{"compound": "orthorhombic gallium vanadate (GaVO4)", "space_group": "Cmcm, No. 63", "system": "native vanadium interstitial", "method": "r2SCAN with HSE06 band edges", "unpaired-electron count n_unp at a net charge of +5": 0.00, "unpaired-electron count n_unp at a net charge of +4": 1, "unpaired-electron count n_unp at a net charge of +2": 1, "unpaired-electron count n_unp at a net charge of +1": 4, "unpaired-electron count n_unp at a net charge of 0": 5, "unpaired-electron count n_unp at a net charge of -1": 4}
{"compound": "C16H6O8Zn2", "space_group": "C2/c", "system": "(110) surface, ending in O over O and H", "method": "r2SCAN+rVV10", "out-of-plane displacement of outer oxygen atoms (positive away from the slab centre) [Å]": -0.57}
{"compound": "alpha-quartz SiO2", "space_group": "P3221", "system": "interstitial Pt", "method": "DFT-HSE06", "no-phonon line energy for electron trapping by the defect in charge state +1 [eV]": 4.21, "relaxation energy for electron capture in charge state +1 [eV]": 1.46, "luminescence band maximum for radiative capture of an electron by the defect with charge +1 [eV]": 2.75, "spectral width of the emission at T = 300 K (e⁻ capture, initial q = +1) [eV]": 0.81}
{"compound": "tetragonal lanthanum silver oxysulfide (LaAgOS)", "space_group": "P4/nmm, No. 129", "system": "fluorine incorporated on the oxygen sublattice", "method": "r2SCAN with HSE06 band edges", "remark": "The perfect crystal gains by a distortion that a defect or a carrier set off in another calculation, so it is probably unstable at 0 K, and these numbers are for the undistorted form", "(+1/0) CTL above the VBM [eV]": 2.37, "(+1/0) CTL below the CBM [eV]": 0.01}
{"compound": "gallium nitride (GaN)", "system": "carbon-fluorine pair (C_{N}–F_{N})", "method": "DFT-HSE06", "(+2/+1) CTL above the VBM [eV]": 0.05, "(+2/+1) CTL below the CBM [eV]": 3.15, "(+1/-1) CTL above the VBM [eV]": 3.04, "(+1/-1) CTL below the CBM [eV]": 0.16}
{"compound": "zinc selenide (ZnSe)", "system": "chlorine-hydrogen pair (Cl_{Se}–H_{i})", "method": "DFT-HSE06", "remark": "Cl_Se–H_i(+2) is lower with its parts further apart", "(+2/0) CTL above the VBM [eV]": 0.96, "(+2/0) CTL below the CBM [eV]": 1.45}
{"compound": "monoclinic IGZO (InGaZnO4)", "space_group": "P2/m, No. 10", "system": "hafnium-hafnium pair (Hf_{In}–Hf_{In}), an ordered alloy", "method": "DFT-HSE06", "binding energy Eb (energy cost of separating the pair) for EF at the VBM [eV]": 0.04, "binding energy Eb (energy cost of separating the pair) for EF at midgap [eV]": 0.04, "binding energy Eb (energy cost of separating the pair) for EF at the CBM [eV]": 0.04, "binding energy Eb (energy cost of separating the pair) for neutral pair from neutral constituents [eV]": 0.04}
{"compound": "Ca8AsP3I4", "space_group": "R-3m", "system": "I vacancy, site 9d at 0.5 0 0.5", "method": "r2SCAN+rVV10 with HSE06 band edges", "(+1/0) CTL above the VBM [eV]": 1.32, "(+1/0) CTL below the CBM [eV]": 0.94}
{"compound": "(1 0 1)-oriented tetragonal CsBrF surface", "space_group": "I4/mmm, No. 139", "system": "terminated by Cs over F, from the bulk band edges", "method": "DFT-HSE06", "E_vac − E_CBM [eV]": 2.39}
{"compound": "orthorhombic strontium titanate (SrTiO3)", "space_group": "Imma, No. 74", "system": "(1 2 1) face, terminated by O over SrTiO, from the bulk band edges", "observed": "SrTiO3 (perovskite, Pm-3m): electron affinity 4.1 eV", "method": "DFT-HSE06", "E_vac − E_CBM [eV]": 3.75}
{"compound": "SrZr0.875Hf0.125O3", "space_group": "Pnma", "system": "random alloy", "method": "DFT-r2SCAN", "mixing enthalpy [meV atom⁻¹]": 0.1, "enthalpic interaction parameter [eV per shared site]": 0.005, "volumetric mass density [g/cc]": 5.70, "unit-cell volume increase over the Vegard value [%]": 0.0}
{"compound": "WC-type NbN", "space_group": "P-6m2", "system": "neutral Nb vacancy, Nb-rich", "method": "DFT-r2SCAN", "E_f [eV]": 3.74}
{"compound": "m-zirconia", "system": "carbon-carbon pair (C_{O}–C_{O})", "method": "DFT-r2SCAN", "remark": "C_O–C_O(+6) may not be converged; a level of C_O–C_O may be missing", "metastable (+7/+6) CTL above the VBM [eV]": -0.28, "metastable (+6/+5) CTL above the VBM [eV]": 1.41}
{"compound": "spinel ZnIn2O4", "space_group": "Fd-3m", "system": "Zn vacancy, in the growth that favours it most", "method": "r2SCAN with HSE06 band edges", "formation energy E_f of the defect with charge +4 for a Fermi level at the top of the valence band [eV]": 2.23, "formation energy E_f of the defect with charge +2 for a Fermi level at the top of the valence band [eV]": 2.98, "formation energy E_f of the defect with charge -1 for a Fermi level at the top of the valence band [eV]": 6.29, "formation energy E_f of the defect with charge -2 for a Fermi level at the top of the valence band [eV]": 7.79}
{"compound": "(0 0 1)-oriented orthorhombic Ga2NiCa surface", "space_group": "Cmcm, No. 63", "system": "terminated by Ga over CaNi", "method": "DFT-r2SCAN", "surface energy [J m⁻²]": 1.25}
{"compound": "triclinic SnZnCu2Se3S", "space_group": "P1, No. 1", "system": "fluorine incorporated on the selenium sublattice, site 1a at 0.16 0.64 0.78", "method": "DFT-HSE06", "(+1/-1) CTL above the VBM [eV]": 0.66, "(+1/-1) CTL below the CBM [eV]": 0.25}